| Formula | System | Theory | Remark | Result |
|---|---|---|---|---|
| indium zinc oxide (amorphous, 2 In per 1 Zn) | O atom (bonded to 4 In; 2.80 Å from the defect) at an O vacancy holding one H (charge +1; as H on metal; the missing O was bonded to 3 In; nearest metals In at 1.7 Å, In at 2.0 Å, In at 3.3 Å, Zn at 3.5 Å and In at 3.6 Å) | r²SCAN | not checked against measurements; a learned potential made the glass; includes a lasting rearrangement of the glass; without the cell's charged background, about 0.2 eV higher per unit of positive charge; with the core hole its sign may differ | initial-state O 1s binding-energy shift (relative to its element's mean in the defect-free film) -0.11 eV; initial-state O 1s binding-energy shift (relative to the same atom without the defect) -0.05 eV |
| bare Mo(110) | C atom (bonded to 2 H, N and C; C-N 1.46 Å, C-C 1.53 Å; one of 2 alike) of intact adsorbed Hf(NEt2)4, coverage 0.65 per nm² | RPBE ΔSCF on r2SCAN+rVV10 geometries | its lab check passed, but had no case like this; the hole is probably overscreened in this small cell; a charge-transfer final state, so the main line may lie higher | core-level C 1s binding energy (from the Fermi level, calibrated to one measured line) 286.17 eV |